DFT results

At the DFT (PBEsol) level, Cs2PbSnCl6 (P4/m) (-3% uniaxial strain along [110]) shows a length of lattice vector c of 5.666 angstrom, a ρ of 4.052 g/cc, an avg. NN distance rNN of 2.913 angstrom, a shortest Cl nearest-neighbour distance of 2.722 angstrom, a maximum first-shell Cl–neighbour separation r_max of 2.845 angstrom and an average transverse strain of 0.572 %.
According to DFT (PBE), CsLaNF (R3m, No. 160) (uniaxial strain ∥ [11-20]: -1.5%) has a length of lattice vector c of 21.57 angstrom, a ρ of 5.521 g/cc, an avg. NN distance rNN of 2.666 angstrom, a shortest La nearest-neighbour distance of 2.396 angstrom, a maximum first-shell La–neighbour separation r_max of 2.412 angstrom and an average transverse strain of 0.438 %.